a 3-atom Fe cluster on graphene, unreacted with the surface
functional: rev-vdW-DF2
remark: the same calculation in r2SCAN+rVV10 missed its lab check
energy of the heaped or upright form less the flat-lying form: -0.14 eV

cluster of 3 Ir atoms on Rh(111), unreacted with the surface
functional: r²SCAN+rVV10
remark: this method missed its lab check; the slab's magnetism may be an artefact
energy of the heaped or upright form less the flat-lying form: 1.20 eV

cluster of 5 Mn atoms on a WSe₂ monolayer, unreacted with the surface
functional: r²SCAN+rVV10
remark: this method missed its lab check; the program warned about an electronic state; its magnetic state differs between methods
energy of the heaped or upright form less the flat-lying form: -0.51 eV

cluster of 3 Mn atoms on a 1L h-BN sheet, unreacted with the surface
functional: r²SCAN+rVV10
remark: this method missed its lab check
energy of the heaped or upright form less the flat-lying form: 0.35 eV

Ag_5 supported on non-terminated Si(100) with a p(2×2) buckled-dimer structure, unreacted with the surface
functional: rev-vdW-DF2
remark: the same calculation in r2SCAN+rVV10 missed its lab check
energy of the heaped or upright form less the flat-lying form: 0.90 eV

Mn_4/TiN(111)-Ti (clean surface, Ti-terminated), unreacted with the surface
functional: PBEsol
remark: the same calculation in r2SCAN+rVV10 missed its lab check; the slab's magnetism may be an artefact
energy of the heaped or upright form less the flat-lying form: 1.33 eV

a 4-atom Ir cluster on bare TaC(100), unreacted with the surface
functional: RPBE
remark: the same calculation in r2SCAN+rVV10 missed its lab check
energy of the heaped or upright form less the flat-lying form: 0.16 eV

5-atom Ta nanocluster on the hydroxylated α-Al₂O₃(0001) surface carrying 15.3 bridging OH per nm², unreacted with the surface
functional: rev-vdW-DF2
remark: the same calculation in r2SCAN+rVV10 missed its lab check; rests on an intact structure that is metastable against reacting with the surface; the flat form isn't level
energy of the heaped or upright form less the flat-lying form: -2.96 eV

Bi_5 on clean tetragonal W₂N(001) (β-Mo₂N structure), unreacted with the surface
functional: PBEsol
remark: the same calculation in r2SCAN+rVV10 missed its lab check; a much lower form may have been missed; the surface is metastable, as it has a lower form
energy of the heaped or upright form less the flat-lying form: 3.87 eV

cluster of 5 Ti atoms on Cu(100), unreacted with the surface
functional: PBEsol
remark: the same calculation in r2SCAN+rVV10 missed its lab check
energy of the heaped or upright form less the flat-lying form: 0.19 eV

cluster of 6 Ir atoms on a MoS₂ monolayer, unreacted with the surface
functional: r²SCAN+rVV10
remark: this method missed its lab check
energy of the heaped or upright form less the flat-lying form: -0.83 eV

Mo_3/TiO₂(110) (rutile, clean surface), unreacted with the surface
functional: r²SCAN+rVV10
remark: this method missed its lab check; depends on the slab's thickness
energy of the heaped or upright form less the flat-lying form: 0.07 eV

Cu_3 on clean InP(110), unreacted with the surface
functional: r²SCAN+rVV10
remark: this method missed its lab check; may include a change of the surface itself; an atom lies within the surface; rests on an intact structure that is metastable against reacting with the surface; the flat form isn't level
energy of the heaped or upright form less the flat-lying form: 0.23 eV

cluster of 2 tungsten atoms on an octahedrally coordinated (1T) PtSe₂ monolayer, unreacted with the surface
functional: r²SCAN+rVV10
remark: this method missed its lab check; rests on an intact structure that is metastable against reacting with the surface; the flat form isn't level
energy of the heaped or upright form less the flat-lying form: 0.50 eV

2-atom molybdenum cluster adsorbed on the α-cristobalite SiO₂(101) surface bearing 2.4 trimethylsiloxy and 2.4 OH groups per nm², unreacted with the surface
functional: r²SCAN+rVV10
remark: this method missed its lab check; an atom lies within the surface; may include a change of the surface itself; rests on an intact structure that is metastable against reacting with the surface
energy of the heaped or upright form less the flat-lying form: -0.12 eV

Ag_4 on clean NiAl(110), unreacted with the surface
functional: RPBE
remark: the same calculation in r2SCAN+rVV10 missed its lab check; a larger cell may hold a lower, longer shape
energy of the heaped or upright form less the flat-lying form: 0.20 eV